Simulation summary

According to LDA, a neutral Mo-on-Ta antisite in TaNb2W4Mo in Pmmm (32-atom cell) has a density of states N(E) averaged over approximately E_F ± 0.4 eV of 0.515 states/eV per atom.

At the HISS+SOC level, Bi2 Ca4 Sb1 in No. 122 shows a density of states N(E) averaged over approximately E_F ± 0.4 eV of 0.436 states/eV per atom.

According to PBEsol, Ge2 Pd6 S1 in No. 157 has a density of states N(E) averaged over approximately E_F ± 0.4 eV of 0.372 states/eV per atom.

At the r2SCAN level, Ca substituting for Sr in Sr2Cu3InSn4 in C222 (1 in 6) shows a density of states N(E) averaged over approximately E_F ± 0.4 eV of 0.284 states/eV per atom.

At the PBEsol level, a neutral Al vacancy (next to 6 Al, 3 Cr and 3 Ti) in Ti3CrAl2C2 in P3m1 (32-atom cell) shows a density of states N(E) averaged over approximately E_F ± 0.4 eV of 0.600 states/eV per atom, a spin polarization around the Fermi energy of 1.33 %, a total spin magnetic moment of the cell of 0.636 μB and a maximum atom-resolved spin moment of 0.185 μB.

At the PBEsol level, the Mo_Fe defect (site 2 of 3) in B4 Co3 Fe4 Ni1 in No. 38 (1 in 12) shows a density of states N(E) averaged over approximately E_F ± 0.4 eV of 0.929 states/eV per atom, a spin polarization around the Fermi energy of -26.97 %, a total spin magnetic moment of the cell of 23.93 μB and a maximum atom-resolved spin moment of 1.704 μB.

At the SCAN+rVV10 level, the v_Bi[0] defect in anti-ThCr2Si2-type La2BiO2 (25-atom cell) shows a density of states N(E) averaged over approximately E_F ± 0.4 eV of 0.216 states/eV per atom.

At the r²SCAN+SOC level, Ga1 Mg1 Pt2 in No. 194 shows a density of states N(E) averaged over approximately E_F ± 0.4 eV of 0.387 states/eV per atom.

At the PBEsol level, the Bi_Cu defect (4-fold site) in dolerophanite (Cu2SO5) (25% Bi) (remark: doubtful: the moment doesn't fit the electron count, so bands are partly filled on this k-mesh) shows a density of states N(E) averaged over approximately E_F ± 0.4 eV of 0.303 states/eV per atom, a spin polarization around the Fermi energy of -39.03 %, a total spin magnetic moment of the cell of 1.86 μB and a maximum atom-resolved spin moment of 0.511 μB.

According to HSE06, Co substituting for Ni in InNiSn in F-43m (1 in 8) has a density of states N(E) averaged over approximately E_F ± 0.4 eV of 0.313 states/eV per atom.

At the PBEsol level, C3 Ta2 V2 in No. 2 shows a density of states N(E) averaged over approximately E_F ± 0.4 eV of 0.486 states/eV per atom.

At the TM level, Au3 Sn3 Sr1 in No. 59 shows a density of states N(E) averaged over approximately E_F ± 0.4 eV of 0.331 states/eV per atom.

According to rev-vdW-DF2, Nb1 S7 Se1 W3 in No. 156 has a density of states N(E) averaged over approximately E_F ± 0.4 eV of 0.216 states/eV per atom.

According to r2SCAN, K substituting for Sr (10-fold site) in SrRuO3 in C2221 (1 in 8) has a density of states N(E) averaged over approximately E_F ± 0.4 eV of 0.566 states/eV per atom.

At the PBEsol level, the v_Al[0] defect in Al1 Ni1 Ru2 Ti2 in No. 156 (36-atom cell) shows a density of states N(E) averaged over approximately E_F ± 0.4 eV of 0.647 states/eV per atom.

According to r2SCAN, Au1 In5 La1 in No. 123 has a density of states N(E) averaged over approximately E_F ± 0.4 eV of 0.418 states/eV per atom.